Task: estimate the DFT (PBEsol) result for RbKCd2F6 (P4/mmm).
Answer: volume 17.0 Å3/atom

Task: estimate the DFT (PBEsol) result for rock-salt SnSb (Fm-3m, #225).
Answer: mean Fermi velocity ⟨vF⟩ 13.31 10⁵ m/s, G_VRH 28.51 GPa, polycrystalline Young's modulus (Hill) 73.81 GPa, C11 139.4 GPa, C12 20.01 GPa and C44 16.52 GPa

Q: What does r2SCAN meta-GGA give for Mn6TeSe5 (R32, #155)?
A: The magnetization M is 0.00 μB/atom.

Task: estimate the DFT (PBE) result for Cu6In3Al2GaO12 (P-31m, #162) (+2% biaxial (0001) strain at constant perpendicular cell length).
Answer: strain energy 6.157 meV atom⁻¹

Q: What does DFT (PBE) give for MnWCoNi (Fmmm, #69)?
A: The Fermi-level density of states is 1.302 states/eV per atom.

Q: What does rVV10 give for ZrHf2SSe5 (P3m1) (+0.5% uniaxial strain along [0001])?
A: The theoretical Eg is 0.35 eV.

Task: estimate the PET-MAD-S 1.6 (machine-learned potential) result for Zr2Si3CGe4 (R3m, #160).
Answer: volume 18.3 Å3/atom

Task: estimate the DFT (PBEsol) result for MgBi (P-6m2) (remark: without LO-TO splitting).
Answer: highest phonon wavenumber at q = 0 (without LO–TO splitting) 201 1/cm

Q: What does r2SCAN meta-GGA give for CrMoC2 (R-3m, #166) (remark: doubtful: it includes the strain energy of another functional's geometry)?
A: The enthalpy of formation is 0.04 eV/atom.

Task: estimate the PET-OMat-S+D3(BJ) (machine-learned potential) result for HfSSe (P-3m1) (at 4 GPa).
Answer: volume 21.1 Å3/atom

Task: estimate the rev-vdW-DF2 result for Ti3SnS8 (P-4m2, #115).
Answer: enthalpy of formation -0.96 eV/atom

Task: estimate the r2SCAN meta-GGA result for Pt2Ni2GeSi3 (Pm, #6) (-0.8% equibiaxial strain in (001)).
Answer: density of states within about 0.2 eV of the Fermi energy 0.229 states/eV per atom